Simulation summary

HSE06+D3(BJ) predicts that O in P42/mnm has a magnetic moment per atom of 1.00 μB/atom.
DFT (r2SCAN) predicts that orthorhombic AlIn$_{2}$Mg$_{3}$Y$_{6}$ in #71 has a N(E) within ~0.4 eV of E$_{F}$ of 0.599 states/eV per atom, a highest Γ-point phonon frequency of the simulation cell of 242.9 cm⁻¹ and a mixing enthalpy with respect to Fm$\bar{3}$m MgY$_{2}$Al and Fm$\bar{3}$m MgY$_{2}$In of -0.879 meV/atom.
DFT (r2SCAN) gives hexagonal BIr in #194 a mean atomic volume of 10.5 A^3/atom.
hybrid DFT (HSE06) predicts that NbMoRh2Al4 in P-4m2 has a calculated energy band gap of 0.00 eV.
DFT (PBEsol) gives orthorhombic K$_{2}$PtS$_{2}$ in #36 (at a pressure of 3 GPa) a low-frequency dielectric constant of 8.2.
DFT (r2SCAN) predicts that rhombohedral AuPSr$_{2}$ in #166 (remark: without LO-TO splitting) has an ω$_{max}$(Γ) of 216 cm⁻¹.
DFT (r2SCAN) gives ScIn2 in P6/mmm a formation energy from the elements of -0.39 eV atom⁻¹.
DFT (LDA) predicts that Mg5OSe4 in I-4m2 has a formation energy from the elements of -1.38 eV atom⁻¹.
AM05 predicts that monoclinic C$_{3}$CdLi$_{2}$Ti$_{6}$ in #8 has a N(E) within ~0.4 eV of E$_{F}$ of 0.711 states/eV per atom and a largest single-site spin moment (m$_{max}$) of 0.000 μB.
PET-MAD-S 1.6 (machine-learned potential) predicts that tetragonal GeMo$_{2}$ in #129 (using the Ti$_{2}$Ge cell parameters) has a lowest ω$_{opt}$(Γ) (< 0 if imaginary) of 114.1 cm⁻¹.
PET-OMAD-S (machine-learned potential) gives monoclinic Nb$_{5}$Ta in #12 a bulk modulus B of 152 GPa.
DFT (PBEsol) gives monoclinic ordered Cs$_{0.2}$K$_{0.8}$H in #12 (-1.5% biaxial (001) strain at constant perpendicular cell length) (remark: without LO-TO splitting) an ω$_{max}$(Γ) of 766 cm⁻¹.
PET-MAD-S 1.6 (machine-learned potential) gives monoclinic ordered RbKAgAs$_{0.5}$P$_{0.5}$ in #6 a Hill-averaged shear modulus G$_{H}$ of 11.08 GPa, a Hill-averaged Young's modulus of 28.56 GPa, a highest Γ-point phonon frequency of the simulation cell of 286.0 cm⁻¹, a mixing enthalpy with respect to P21/m RbKAgP and P21/m RbKAgAs of -0.131 meV/atom, a Poisson's ratio (Voigt–Reuss–Hill average) of 0.288 and a longitudinal wave velocity of the polycrystalline aggregate of 3.098 km/s.
hybrid DFT (HSE06) predicts that orthorhombic ordered YSc$_{0.5}$In$_{0.5}$N$_{2}$ in #47 has a formation energy from the elements of -1.36 eV atom⁻¹.
r2SCAN+D3(BJ) gives Cs2Na2HfTe4 in C222 a formation energy from the elements of -1.18 eV atom⁻¹.
r2SCAN+D3(BJ) gives monoclinic F$_{6}$NO$_{2}$P in #12 (at a pressure of 2 GPa) a mean atomic volume of 10.8 A^3/atom.